Crystal	Case	Theory	Mean bond length d_av of Zr away from the domain wall [Å]	Average length of the bonds formed by Zr at the domain boundary [Å]	Mean bond length about Zr atoms at the energy maximum along the wall-migration path [Å]
180° domain wall on (010) in polar orthorhombic (Pca21) ZrO2	with the tetragonal pattern reversed and the polar layers in register, which is locally Pbca, strained across the polar axis by +1.5% along a and 0% along b	r2SCAN+rVV10	2.168	2.166	2.205